First-principles data

According to HSEsol, a (110) slab of CoGaGe (cobalt gallium germanide) (thickness t ≈ 10 Å (ordered-cell indices)) has a DOS within ~0.2 eV of EF of 0.424 states/eV per atom.
According to SOGGA, the (110) face of Pd5Ge (palladium germanide) (space group C2/m) (8.9 Å thick film) has a DOS within ~0.2 eV of EF of 0.729 states/eV per atom.
At the r2SCAN+D3(BJ) level, the (10-10) face of Sr-Ir-Zn compound SrIrZn2 (space group P63/mmc) (3.7 Å thick film) (remark: doubtful) shows a DOS within ~0.2 eV of EF of 0.297 states/eV per atom.
According to OFR2, the (110) face of Ni-Cu-Al compound NiCuAl2 (space group Fm-3m) (10.3 Å thick film) (remark: doubtful) has a DOS within ~0.2 eV of EF of 0.343 states/eV per atom.
According to HSEsol, the (100) face of Ti-Au-Al compound Ti5Au2Al (space group I4/mmm) (10.0 Å thick film) has a DOS within ~0.2 eV of EF of 0.625 states/eV per atom.
According to r2SCAN-L, ordered HfAs0.5P0.5 (space group P63/mmc) has a DOS within ~0.2 eV of EF of 0.241 states/eV per atom.
According to HISS, a (001) film of Nb2Cu (about 9 Å thick, with V for the outermost Nb) has a DOS within ~0.2 eV of EF of 0.371 states/eV per atom, an electron spin polarization in an energy window around EF of -20.72 % and a largest local spin magnetic moment μ_spin of 2.463 μ_B.
According to PBEsol, SrFeB (strontium iron boride) (space group P4/nmm) has a DOS within ~0.2 eV of EF of 0.756 states/eV per atom, an electron spin polarization in an energy window around EF of -40.20 % and a largest local spin magnetic moment μ_spin of 0.714 μ_B.
At the PBEsol level, the (010) face of Sr2Ir2Si (strontium iridium silicide) (space group C2/c) (9.2 Å thick film) shows a DOS within ~0.2 eV of EF of 0.606 states/eV per atom.
At the LDA level, the (110) face of Ru-Ir compound RuIr3 (space group P4/mmm) (5.7 Å thick film) (remark: doubtful) shows a DOS within ~0.2 eV of EF of 1.271 states/eV per atom.
According to LDA, the (001) face of Fe-Ir compound Fe2Ir (space group C2/m) (17.5 Å thick film) has a DOS within ~0.2 eV of EF of 1.237 states/eV per atom, an electron spin polarization in an energy window around EF of -6.90 % and a largest local spin magnetic moment μ_spin of 2.724 μ_B.
At the PBEsol level, an ordered Ta0.2Nb0.8Ru(101) slab (space group P4/m) (11.2 Å thick film) shows a DOS within ~0.2 eV of EF of 0.863 states/eV per atom.
At the r2SCAN+SOC level, the (110) face of Nb-W-Mo compound NbW5Mo4 (space group P4/mmm) (4.5 Å thick film) shows a DOS within ~0.2 eV of EF of 0.991 states/eV per atom.
At the r2SCAN level, the (100) surface of TiW3N4 (space group Imm2) (4.3 Å film) shows a DOS within ~0.2 eV of EF of 0.789 states/eV per atom.
At the HSE06 level, the Rh-Pt compound RhPt3 (space group R-3m) shows a DOS within ~0.2 eV of EF of 1.344 states/eV per atom and a ⟨vF⟩ of 4.408 10⁵ m/s.
At the rev-vdW-DF2 level, WSeTe (space group C2/m) shows a DOS within ~0.2 eV of EF of 0.253 states/eV per atom.